First-principles data

r2SCAN+SOC gives TiNb2 (#63) an electronic DOS in a window of about ±0.2 eV centered on the Fermi energy of 1.395 states/eV per atom.

DFT (PBEsol) gives Ta2CrCo (Fm-3m) an electronic DOS in a window of about ±0.2 eV centered on the Fermi energy of 0.692 states/eV per atom, an average electron speed at the Fermi level of 3.324 10⁵ m/s, a spin polarization around the Fermi energy of 49.12 %, a G_Hill of 89.08 GPa, an E_VRH of 237.6 GPa and a C11 of 375.1 GPa.